Computed values

Os2Eu3O10 (space group C2/m)
functional: DFT-r2SCAN
mean Eu Bader volume: 15.3 Å3
mean Os Bader volume: 9.6 Å3
mean O Bader volume: 12.2 Å3

GaCo4La (space group P-6m2)
functional: DFT-r2SCAN
mean La Bader volume: 20.2 Å3
mean Co Bader volume: 14.1 Å3
mean Ga Bader volume: 14.4 Å3

BaSr3In3 (space group R-3m)
functional: DFT-r2SCAN
mean Ba Bader volume: 33.6 Å3
mean Sr Bader volume: 25.2 Å3
mean In Bader volume: 55.5 Å3

NaSi (space group C2/c)
functional: DFT-r2SCAN
mean Na Bader volume: 10.7 Å3
mean Si Bader volume: 36.6 Å3

AlZr2Sc (space group I4/mmm)
functional: DFT-r2SCAN
mean Sc Bader volume: 13.6 Å3
mean Zr Bader volume: 22.1 Å3
mean Al Bader volume: 26.9 Å3

BaLi2GeTe4 (space group I-42m)
functional: r2SCAN+rVV10
mean Li Bader volume: 4.4 Å3
mean Ba Bader volume: 28.8 Å3
mean Ge Bader volume: 19.1 Å3
mean Te Bader volume: 49.2 Å3

USc2Rb3S6 (space group C2/m)
functional: r2SCAN+rVV10
mean Rb Bader volume: 26.5 Å3
mean Sc Bader volume: 10.6 Å3
mean U Bader volume: 20.9 Å3
mean S Bader volume: 30.8 Å3

WMg3O6 (space group P21/c)
functional: DFT-r2SCAN
mean Mg Bader volume: 4.8 Å3
mean W Bader volume: 8.4 Å3
mean O Bader volume: 13.2 Å3

Hf3Zr6O (space group Cmc21)
functional: DFT-r2SCAN
mean Hf Bader volume: 25.1 Å3
mean Zr Bader volume: 20.8 Å3
mean O Bader volume: 10.2 Å3

ZnAuCu2Sc4 (space group R-3m)
functional: DFT-r2SCAN
mean Sc Bader volume: 11.6 Å3
mean Cu Bader volume: 22.2 Å3
mean Au Bader volume: 29.9 Å3
mean Zn Bader volume: 23.2 Å3

Pd5Mg2Si3 (space group Cmc21)
functional: DFT-r2SCAN
mean Mg Bader volume: 5.7 Å3
mean Pd Bader volume: 19.7 Å3
mean Si Bader volume: 13.9 Å3

SnK2SeS (space group P21/m)
functional: r2SCAN+rVV10
mean K Bader volume: 23.0 Å3
mean Sn Bader volume: 36.2 Å3
mean Se Bader volume: 42.9 Å3
mean S Bader volume: 37.9 Å3